According to harmonic transition-state theory on optB88-vdW//rev-vdW-DF2, the reaction cyclo[CCHCH2CH(O)CHCH]* + O* → cyclo[CCHCHCH(O)CHCH]* + OH* on Ru(10-15) (remark: the same calculation in rev-vdW-DF2 missed its lab check on barriers) has a log10 of the forward rate constant in s⁻¹ at 200 °C, per site at unit coverages of -3.7, a log10 of the forward rate constant in s⁻¹ at 300 °C, per site at unit coverages of -0.7, a log10 of the forward rate constant in s⁻¹ at 400 °C, per site at unit coverages of 1.4 and a log10 of the backward rate constant in site⁻¹ s⁻¹ at 300 °C and unit coverages of -2.8.

At the harmonic transition-state theory on rev-vdW-DF2 level, the formation of N(CH3)2* and SiF* from SiFN(CH3)2* on (021)-oriented C49-TiSi2 with silicon termination (axis convention a < c < b) (remark: this method missed its lab check on barriers) shows a log10 of the forward rate coefficient in s⁻¹ at 200 °C of 11.1, a log10 of the forward rate coefficient in s⁻¹ at 300 °C of 11.5, a log10 of the forward rate coefficient in s⁻¹ at 400 °C of 11.8 and a log10 of the backward rate constant in site⁻¹ s⁻¹ at 300 °C and unit coverages of 7.8.

According to harmonic transition-state theory on RPBE//rev-vdW-DF2, TiBr4* + AlCl2* -> AlBrCl2* + TiBr3* on γ-TiAl(110) with Al termination has a log10 of the forward rate constant in s⁻¹ at 200 °C, per site at unit coverages of 6.8, a log10 of the forward rate constant in s⁻¹ at 300 °C, per site at unit coverages of 7.8 and a log10 of the forward rate constant in s⁻¹ at 400 °C, per site at unit coverages of 8.4.

At the harmonic transition-state theory on r²SCAN+rVV10//rev-vdW-DF2 level, the reaction Sc(acac)2* → Sc(acac)* + acac* on Sc/Si-terminated ScSi(010) (axes c < a < b) (acac: acetylacetonate) (remark: the same calculation in rev-vdW-DF2 missed its lab check on barriers; the program warned about an electronic state; only an estimate, as no saddle converged) shows a log10 of the forward rate coefficient in s⁻¹ at 200 °C of -10.3, a log10 of the forward rate coefficient in s⁻¹ at 300 °C of -6.3, a log10 of the forward rate coefficient in s⁻¹ at 400 °C of -3.4 and a log10 of the backward rate constant in site⁻¹ s⁻¹ at 300 °C and unit coverages of 9.4.

According to harmonic transition-state theory on rev-vdW-DF2, the surface step Ir(CH2CHCH2)* + H* → Ir* + CH3CHCH2* on the Ir(211) surface (remark: this method missed its lab check on barriers; only an estimate, as no saddle converged) has a log10 of the forward rate constant in s⁻¹ at 200 °C, per site at unit coverages of 2.6, a log10 of the forward rate constant in s⁻¹ at 300 °C, per site at unit coverages of 4.4, a log10 of the forward rate constant in s⁻¹ at 400 °C, per site at unit coverages of 5.6 and a log10 of the backward rate constant in site⁻¹ s⁻¹ at 300 °C and unit coverages of 10.1.

According to harmonic transition-state theory on r²SCAN+rVV10//rev-vdW-DF2, MoO2I2* → MoOI2* + O* on the Si-terminated (10-11) surface of hexagonal MoSi2 (remark: the same calculation in rev-vdW-DF2 missed its lab check on barriers; it probably has a faster way to split) has a log10 of the forward rate coefficient in s⁻¹ at 200 °C of 4.9, a log10 of the forward rate coefficient in s⁻¹ at 300 °C of 6.4, a log10 of the forward rate coefficient in s⁻¹ at 400 °C of 7.4, a log10 of the backward rate constant in site⁻¹ s⁻¹ at 300 °C and unit coverages of 1.8 and a log10 of the reactive sticking coefficient at 300 °C of 0.0.

According to harmonic transition-state theory on optB88-vdW//rev-vdW-DF2, scission of CH2CH* into CH2C* and H* on the (011) face of IrSi terminated by Si (axes b < a < c) (remark: the same calculation in rev-vdW-DF2 missed its lab check on barriers) has a log10 of the forward rate coefficient in s⁻¹ at 200 °C of 0.1, a log10 of the forward rate coefficient in s⁻¹ at 300 °C of 2.5, a log10 of the forward rate coefficient in s⁻¹ at 400 °C of 4.1 and a log10 of the backward rate constant in site⁻¹ s⁻¹ at 300 °C and unit coverages of 4.9.

At the harmonic transition-state theory on optB88-vdW//rev-vdW-DF2 level, the reaction CH3* → CH2* + H* on Si-terminated CoSi2(111) (remark: the same calculation in rev-vdW-DF2 missed its lab check on barriers) shows a log10 of the forward rate coefficient in s⁻¹ at 200 °C of 4.9, a log10 of the forward rate coefficient in s⁻¹ at 300 °C of 6.2, a log10 of the forward rate coefficient in s⁻¹ at 400 °C of 7.2 and a log10 of the backward rate constant in site⁻¹ s⁻¹ at 300 °C and unit coverages of 9.3.